| Formula | System | Functional | Remark | Result |
|---|---|---|---|---|
| amorphous-phase InGaZnO4 | Ga atom (bonded to 4 O; 3.73 Å from the defect) at an O vacancy (charge 0; the missing O was bonded to 3 In and 1 Zn; nearest metals In at 1.7 Å, Zn at 1.7 Å, In at 2.3 Å, In at 2.6 Å and Ga at 3.6 Å) | LAK on r2SCAN geometries | such values missed their lab check; a learned potential made the glass | C_Q(⁷¹Ga) 11.0 MHz |
| amorphous oxide of Ga and Zn in the atomic ratio 1:1 | Ga atom (bonded to 5 O at 1.84 to 2.06 Å), defect-free quenched configuration #1 | LAK on r2SCAN geometries | such values missed their lab check; a learned potential made the glass | C_Q(⁷¹Ga) -11.2 MHz |
| amorphous phase of In-Ga-Zn-O with 1:1:4 cation stoichiometry | Ga atom (bonded to 4 O; 3.23 Å from the defect) at interstitial H (charge +1; as a hydroxyl; nearest metals Zn at 2.5 Å, Zn at 2.5 Å, Zn at 2.6 Å, Zn at 2.7 Å and Ga at 3.2 Å) | LAK on r2SCAN geometries | such values missed their lab check; a learned potential made the glass | C_Q(⁷¹Ga) 5.7 MHz |
| amorphous phase of In-Ga-Zn-O with 1:3:2 cation stoichiometry | Ga atom (bonded to 4 O; 3.56 Å from the defect) at an O vacancy holding one H (charge -1; as H on metal; the missing O was bonded to 1 In, 1 Ga and 1 Zn; nearest metals Zn at 1.5 Å, Ga at 1.6 Å, In at 2.4 Å, Ga at 3.1 Å and Zn at 3.3 Å) | HSE06 on r2SCAN geometries | such values missed their lab check; a learned potential made the glass; the structure isn't a minimum in HSE06; metals trap two of the electrons, and in HSE06 such forms are almost never as stable as charge +1 | C_Q(⁷¹Ga) -8.6 MHz |
| amorphous oxide of In and Ga in the atomic ratio 3:1 | Ga atom (bonded to 4 O; 3.38 Å from the defect) at an O vacancy holding two H (charge +2; as one H on metal and a hydroxyl; the missing O was bonded to 1 In and 2 Ga; nearest metals Ga at 1.7 Å, Ga at 2.2 Å, In at 2.4 Å, In at 3.2 Å and Ga at 3.4 Å) | HSE06 on r2SCAN geometries | such values missed their lab check; a learned potential made the glass; includes a lasting rearrangement of the glass | C_Q(⁷¹Ga) 23.2 MHz |
| amorphous In-Ga-Zn oxide (In:Ga:Zn = 1:4:1) | Ga atom (with a share of the trapped electrons; neighbours O at 1.91, 1.99, 2.05 and 2.06 Å; nearest metal Ga at 2.51 Å; 1.42 Å from the defect) at an O vacancy (charge 0; the missing O was bonded to 3 Ga; nearest metals Ga at 1.4 Å, Ga at 1.6 Å, Ga at 2.1 Å, Ga at 2.8 Å and Ga at 3.4 Å) | HSE06 on r2SCAN geometries | such values missed their lab check; a learned potential made the glass | C_Q(⁷¹Ga) -12.4 MHz; electric-field-gradient (EFG) asymmetry η 0.61 |
| amorphous oxide of Ga and Zn in the atomic ratio 5:1 | Ga atom (bonded to 5 O at 1.89 to 1.94 Å), defect-free quenched configuration #2 | HSE06 on r2SCAN geometries | such values missed their lab check; a learned potential made the glass | C_Q(⁷¹Ga) 14.5 MHz |
| amorphous phase of In-Ga-Zn-O with 2:2:1 cation stoichiometry | Ga atom (bonded to 5 O; 3.17 Å from the defect) at interstitial H (charge -1; as H on metal; nearest metals Ga at 1.6 Å, In at 1.9 Å, Ga at 2.7 Å, Zn at 3.1 Å and Ga at 3.2 Å) | HSE06 on r2SCAN geometries | such values missed their lab check; a learned potential made the glass; usually not the lowest form at this charge | C_Q(⁷¹Ga) 15.5 MHz |
| amorphous-phase Ga2O3 | Ga atom (bonded to 4 O; 2.76 Å from the defect) at interstitial H (charge -1; as a hydroxyl; nearest metals Ga at 2.4 Å, Ga at 2.4 Å, Ga at 2.8 Å, Ga at 3.2 Å and Ga at 3.4 Å) | LAK on r2SCAN geometries | such values missed their lab check; a learned potential made the glass; metals trap two of the electrons, and in HSE06 such forms are almost never as stable as charge +1; includes a lasting rearrangement of the glass | C_Q(⁷¹Ga) -6.6 MHz |
| amorphous In-Ga-Zn oxide (In:Ga:Zn = 3:2:1) | Ga atom (bonded to 4 O; 3.38 Å from the defect) at interstitial H (charge +1; as a hydroxyl; nearest metals In at 2.5 Å, In at 2.7 Å, In at 2.7 Å, In at 2.9 Å and Ga at 2.9 Å) | LAK on r2SCAN geometries | such values missed their lab check; a learned potential made the glass; the sign means little, as η is near 1 | C_Q(⁷¹Ga) 11.7 MHz |
| amorphous phase of In-Ga-Zn-O with 2:1:1 cation stoichiometry | Ga atom (bonded to 6 O at 1.87 to 2.24 Å), defect-free quenched configuration #1 | LAK on r2SCAN geometries | such values missed their lab check; a learned potential made the glass | C_Q(⁷¹Ga) 8.1 MHz |
| amorphous oxide of In and Ga in the atomic ratio 1:5 | Ga atom (bonded to 4 O at 1.82 to 1.85 Å) (the lower in coupling of 2 such), defect-free quenched configuration #2 | LAK on r2SCAN geometries | such values missed their lab check; a learned potential made the glass | C_Q(⁷¹Ga) -9.5 MHz |
| amorphous phase of In-Ga-Zn-O with 5:1:3 cation stoichiometry | Ga atom (bonded to 4 O; 3.92 Å from the defect) at an O vacancy (charge +2; the missing O was bonded to 2 In and 1 Zn; nearest metals Zn at 2.0 Å, In at 2.4 Å, In at 2.5 Å, In at 3.4 Å and In at 3.5 Å) | LAK on r2SCAN geometries | such values missed their lab check; a learned potential made the glass | C_Q(⁷¹Ga) 18.7 MHz |
| amorphous phase of In-Ga-Zn-O with 1:1:2 cation stoichiometry | Ga atom (bonded to 6 O; 3.61 Å from the defect) at an O vacancy (charge +2; the missing O was bonded to 1 In, 1 Ga and 2 Zn; nearest metals Zn at 2.4 Å, In at 2.4 Å, Zn at 2.6 Å, Ga at 2.8 Å and Ga at 3.6 Å) | LAK on r2SCAN geometries | such values missed their lab check; a learned potential made the glass; includes a lasting rearrangement of the glass | C_Q(⁷¹Ga) 14.2 MHz |
| amorphous phase of In-Ga-Zn-O with 4:2:3 cation stoichiometry | Ga atom (bonded to 4 O; 3.52 Å from the defect) at an O vacancy holding one H (charge +1; as H on metal; the missing O was bonded to 3 In; nearest metals In at 2.0 Å, In at 2.5 Å, Zn at 2.8 Å, In at 2.9 Å and In at 3.3 Å) | LAK on r2SCAN geometries | such values missed their lab check; a learned potential made the glass; the sign means little, as η is near 1 | C_Q(⁷¹Ga) 15.3 MHz |
| amorphous oxide of In and Ga in the atomic ratio 1:1 | Ga atom (bonded to 5 O; 2.95 Å from the defect) at an O vacancy holding two H (charge 0; as two H on metals; the missing O was bonded to 1 In and 2 Ga; nearest metals Ga at 1.9 Å, Ga at 2.0 Å, In at 2.2 Å, In at 3.2 Å and Ga at 3.2 Å) | LAK on r2SCAN geometries | such values missed their lab check; a learned potential made the glass | C_Q(⁷¹Ga) -11.6 MHz |